At the DFT-PBE level, InBiSb$_{2}$Se$_{2}$Te$_{4}$ (Pm) shows a ΔH$_{mix}$ relative to BiSbSeTe$_{2}$ (Pm) and InSbSeTe$_{2}$ (Pm) of 3.309 meV per atom.